MgAgAs-type HfNiSn, B_Sn, in the growth that favours it most / r2SCAN with HSE06 band edges / ΔEf(q = +1) with the Fermi energy at the VBM 3.88 eV / ΔEf(q = 0) with the Fermi energy at the VBM 3.41 eV / ΔEf(q = -1) with the Fermi energy at the VBM 3.44 eV